Computed values

Crystal  Space group  Case  Functional  Remark  Result
gas-phase metathesis reaction between Hf(N(CH3)2)4 and BCl3 yielding Hf(N(CH3)2)3Cl plus BCl2N(CH3)2  -  -  ωB97X-D3(BJ)  -  transition-state entropy at 298 K and 1 bar (relative to the separated reactants, singlet path, step 2 of 2) -209.8 J/(mol K); zero-point contribution to the transition-state enthalpy (relative to the separated reactants, singlet path, step 2 of 2) 13.0 kJ/mol
grain-boundary Ti in bcc W, S3 (112)[1-10] symmetric tilt boundary  -  solute on the W site 1.4 Å away from the interface plane, boundary area of 0.74 nm² per solute atom  r²SCAN  this method missed its lab check  segregation energy from a substitutional site in bulk W (negative if bound) 0.17 eV
conversion of [Sb(OH)6]⁻ by C4H6O6 into [Sb(C4H4O6)(OH)4]⁻ plus 2 H2O in aqueous solution  -  ligand, in any protonation state: L-tartrate  PBE0-D3(BJ)/SMD//B3LYP-D4 with 12 explicit outer waters  not checked against measurements, and ωB97M-V/SMD's mean absolute error on binding constants is 2.5 log units  log10 of the equilibrium constant at 25 °C 8.8
densified amorphous SiO2  -  reaction Si-O + NH3 → Si-NH2 + H-O of one molecule with one Si-O bond, at one 1.62 Å bond picked as typical, with the attacked Si bonded to 4 O, and the leaving O to 2 Si at an angle of 137° to the bond, before the molecule comes  r2SCAN+rVV10  the glass is a bond-switching model  Bader charge of the attacked Si 3.27 e; Bader charge of the leaving O -1.63 e
a-InGaO (In:Ga = 2:1)  -  In atom (bonded to 5 O; 3.82 Å from the defect) at interstitial H (charge +1; as a hydroxyl; nearest metals Ga at 2.4 Å, In at 2.6 Å, Ga at 2.9 Å, In at 2.9 Å and In at 3.1 Å)  r²SCAN  not checked against measurements; a learned potential made the glass; without the cell's charged background, about 0.2 eV higher per unit of positive charge; with the core hole its sign may differ  initial-state In 1s binding-energy shift (relative to its element's mean in the defect-free film) 0.19 eV; initial-state In 1s binding-energy shift (relative to the same atom without the defect) 0.03 eV
a-InGaZnO4 at a low density of 4.75 g/cm³  -  metal atom (of those within 4 Å) whose 1s level changes most at an O vacancy (charge +2)  r2SCAN ΔSCF  not checked against measurements; a learned potential made the glass; without the cell's charged background, about 0.2 eV higher per unit of positive charge; some sites aren't minima in HSE06; some sites include a lasting rearrangement of the glass  core-level In 3d binding-energy shift (relative to its element's mean in the defect-free film, mean over 13 sites where that is In) 0.64 eV; core-level In 3d binding-energy shift (relative to its element's mean in the defect-free film, lowest of 13 sites where that is In) 0.04 eV; core-level In 3d binding-energy shift (relative to its element's mean in the defect-free film, highest of 13 sites where that is In) 1.08 eV; core-level In 3d binding-energy shift (relative to its element's mean in the defect-free film, mean over the 4 sites where it's bonded to 5 O) 0.64 eV
GaP  -  Ga-site Cd next to Ga-site Mg, charge -1, spin 1/2, about Cs symmetry, nucleus: P with 2 Ga at 2.30 to 2.31 Å, 1 Mg at 2.49 Å and 1 Cd at 2.52 Å, with the most spin  HSE  the isotropic part lacks core polarization  principal ³¹P hyperfine value (smallest in size) -64.4 MHz; principal ³¹P hyperfine value (middle in size) -67.1 MHz; principal ³¹P hyperfine value (largest in size) 326 MHz
a-In–Ga–Zn–O with cation ratio In:Ga:Zn = 3:1:1  -  In atom (bonded to 5 O at 2.05 to 2.34 Å), non-defective cell, melt-quench realization 5  LAK on r2SCAN geometries  such values missed their lab check, which had only other elements; a learned potential made the glass  quadrupole coupling C_Q of ¹¹⁵In 252 MHz
diamond-cubic Ge  Fd-3m  S on Ge's site next to a vacancy of Ge, at the measured lattice, charge -1, spin 1/2, about Cs symmetry, nucleus: Ge with 4 Ge at 2.45 to 2.46 Å, 4.33 Å from the atom with the most spin, mean of 2 alike  HSE  probably depends on the cell's size; sensitive to the k-mesh  net spin on the atom (in its Voronoi cell) 0.017 electrons; net s spin on the atom (in its PAW sphere) 0.001 electrons; net p spin on the atom (in its PAW sphere) 0.009 electrons
HfO2:(Sc,V) in the polar Pca2₁ phase, on 6.25% and 6.25% of cation sites respectively  -  fully relaxed, single Hf28Sc2V2O64 SQS  DFT-LDA  not checked against measurements; uncertain, as one strain is very soft  Hill bulk modulus 210 GPa; Hill shear modulus 111 GPa
polar orthorhombic (Pca21) ZrO2 with Y on 6.25% of the cation sites and V on 6.25% of the cation sites  -  stress-free, one quasi-random Zr28Y2V2O64 cell, single domain, axis 1 the long one and 3 along the polarization as counted from fluorite  r2SCAN+rVV10  not checked against measurements; functionals disagree widely  piezoelectric constant d33,f of a clamped film (along c) -9.80 pm/V
RhSi  Pnma  I bound to the Si vacancy  r²SCAN  not checked against measurements; the lowest interstitial has a host atom off its site, which may take a high barrier to reach; the small cell strains the interstitial, raising its energy  log10 of the vacancies per host atom needed to trap half of the I (100 °C) -71.4; log10 of the vacancies per host atom needed to trap half of the I (400 °C) -39.5; log10 of the vacancies per host atom needed to trap half of the I (800 °C) -24.6